GFN1-xTB (tight binding) gives AlGaPAs (R3m) (remark: doubtful: the cell and its end members may not have kept one structure) an alloy formation enthalpy from the R3m parent compounds Al<sub>2</sub>PAs and Ga<sub>2</sub>PAs of -32.38 meV/atom.